Computed values

When Ga3Pt7 [C2/m, monoclinic] is calculated with DFT (r2SCAN), the plasma frequency ωp is 3.08 eV, the Fermi-surface rms average of vF is 3.99 ×10⁵ m/s, the product of resistivity and mean free path is 23.1 ×10⁻¹⁶ Ω m², the lowest Drude plasma frequency is 2.51 eV, the plasma frequency along the direction where it is highest is 3.79 eV and the ρλ product along the best axis is 16.7 ×10⁻¹⁶ Ω m².
We ran DFT (r2SCAN) on FeMn2Si [Pmmm, orthorhombic] and found that its plasma frequency ωp is 2.42 eV, its Fermi-surface rms average of vF is 2.48 ×10⁵ m/s, its product of resistivity and mean free path is 22.3 ×10⁻¹⁶ Ω m², its lowest Drude plasma frequency is 1.22 eV, its plasma frequency along the direction where it is highest is 3.29 eV and its ρλ product along the best axis is 13.3 ×10⁻¹⁶ Ω m².
We ran DFT (r2SCAN) on Zr8Hf2Sc [P-1, triclinic] and found that its plasma frequency ωp is 2.31 eV, its Fermi-surface rms average of vF is 2.06 ×10⁵ m/s, its product of resistivity and mean free path is 20.7 ×10⁻¹⁶ Ω m², its lowest Drude plasma frequency is 2.20 eV, its plasma frequency along the direction where it is highest is 2.46 eV and its ρλ product along the best axis is 18.4 ×10⁻¹⁶ Ω m².
When SrFeB [P4/nmm] is calculated with r2SCAN+rVV10, the plasma frequency ωp is 2.21 eV, the Fermi-surface rms average of vF is 2.78 ×10⁵ m/s, the product of resistivity and mean free path is 30.5 ×10⁻¹⁶ Ω m², the lowest Drude plasma frequency is 0.30 eV, the plasma frequency along the direction where it is highest is 2.70 eV and the ρλ product along the best axis is 20.5 ×10⁻¹⁶ Ω m².
We ran DFT (r2SCAN) on U6Co [I4/mcm] and found that its plasma frequency ωp is 2.45 eV, its Fermi-surface rms average of vF is 1.65 ×10⁵ m/s, its product of resistivity and mean free path is 15.2 ×10⁻¹⁶ Ω m², its lowest Drude plasma frequency is 2.14 eV, its plasma frequency along the direction where it is highest is 2.96 eV and its ρλ product along the best axis is 11.5 ×10⁻¹⁶ Ω m².
We ran DFT (r2SCAN) on CuPdSi [P4/nmm, tetragonal] and found that its plasma frequency ωp is 6.04 eV, its Fermi-surface rms average of vF is 7.40 ×10⁵ m/s, its product of resistivity and mean free path is 10.9 ×10⁻¹⁶ Ω m², its lowest Drude plasma frequency is 5.86 eV, its plasma frequency along the direction where it is highest is 6.37 eV and its ρλ product along the best axis is 10.4 ×10⁻¹⁶ Ω m².
When InPt2Ba5 [Immm, orthorhombic] is calculated with DFT (r2SCAN), the plasma frequency ωp is 2.44 eV, the Fermi-surface rms average of vF is 3.29 ×10⁵ m/s, the product of resistivity and mean free path is 28.8 ×10⁻¹⁶ Ω m², the lowest Drude plasma frequency is 2.23 eV, the plasma frequency along the direction where it is highest is 2.78 eV and the ρλ product along the best axis is 22.6 ×10⁻¹⁶ Ω m².
We ran DFT (r2SCAN) on CuTa [Pmmn, orthorhombic] and found that its plasma frequency ωp is 4.40 eV, its Fermi-surface rms average of vF is 5.09 ×10⁵ m/s, its product of resistivity and mean free path is 13.7 ×10⁻¹⁶ Ω m², its lowest Drude plasma frequency is 3.44 eV, its plasma frequency along the direction where it is highest is 4.88 eV and its ρλ product along the best axis is 10.7 ×10⁻¹⁶ Ω m².
We ran DFT (r2SCAN) on AuRhMgSc [F-43m, cubic] and found that its plasma frequency ωp is 6.72 eV, its Fermi-surface rms average of vF is 7.25 ×10⁵ m/s and its product of resistivity and mean free path is 8.30 ×10⁻¹⁶ Ω m².
When AuCeSiH [P-3m1, trigonal] is calculated with DFT (r2SCAN), the plasma frequency ωp is 2.19 eV, the Fermi-surface rms average of vF is 3.32 ×10⁵ m/s, the product of resistivity and mean free path is 36.6 ×10⁻¹⁶ Ω m², the lowest Drude plasma frequency is 2.12 eV, the plasma frequency along the direction where it is highest is 2.33 eV and the ρλ product along the best axis is 29.7 ×10⁻¹⁶ Ω m².
When Cr2MnK2Te6 [C2/m, monoclinic] is calculated with r2SCAN+rVV10, the plasma frequency ωp is 0.76 eV, the Fermi-surface rms average of vF is 1.75 ×10⁵ m/s, the product of resistivity and mean free path is 171 ×10⁻¹⁶ Ω m², the lowest Drude plasma frequency is 0.42 eV, the plasma frequency along the direction where it is highest is 0.89 eV and the ρλ product along the best axis is 132 ×10⁻¹⁶ Ω m².
When CaLaRh2In4 [Amm2] is calculated with DFT (r2SCAN), the plasma frequency ωp is 3.79 eV, the Fermi-surface rms average of vF is 5.54 ×10⁵ m/s, the product of resistivity and mean free path is 19.7 ×10⁻¹⁶ Ω m², the lowest Drude plasma frequency is 3.45 eV, the plasma frequency along the direction where it is highest is 4.18 eV and the ρλ product along the best axis is 15.8 ×10⁻¹⁶ Ω m².
When CaP15 [P-1, triclinic] is calculated with r2SCAN+rVV10, the plasma frequency ωp is 1.24 eV, the Fermi-surface rms average of vF is 1.93 ×10⁵ m/s, the product of resistivity and mean free path is 70.4 ×10⁻¹⁶ Ω m², the lowest Drude plasma frequency is 0.88 eV, the plasma frequency along the direction where it is highest is 1.62 eV and the ρλ product along the best axis is 47.5 ×10⁻¹⁶ Ω m².
We ran DFT (r2SCAN) on IrCo7 [Fm-3m, cubic] and found that its plasma frequency ωp is 6.16 eV, its Fermi-surface rms average of vF is 4.93 ×10⁵ m/s, its product of resistivity and mean free path is 7.48 ×10⁻¹⁶ Ω m² and its transport spin polarisation is 20 %.
When AlMg2B6 [Pbam, orthorhombic] is calculated with DFT (r2SCAN), the plasma frequency ωp is 4.95 eV, the Fermi-surface rms average of vF is 8.25 ×10⁵ m/s, the product of resistivity and mean free path is 18.3 ×10⁻¹⁶ Ω m², the lowest Drude plasma frequency is 2.52 eV, the plasma frequency along the direction where it is highest is 7.78 eV and the ρλ product along the best axis is 7.93 ×10⁻¹⁶ Ω m².
We ran DFT (r2SCAN) on Rh4Pd3SrO12 [Im-3, cubic] and found that its plasma frequency ωp is 1.55 eV, its Fermi-surface rms average of vF is 1.33 ×10⁵ m/s, its product of resistivity and mean free path is 30.2 ×10⁻¹⁶ Ω m² and its transport spin polarisation is -61 %.